Simulation summary

Within r²SCAN+rVV10, intermetallic SrRhGa in P4/nmm is found to have a bulk modulus (K) of 46 GPa, a shear modulus of elasticity of 31 GPa and a Young's modulus E of 76 GPa.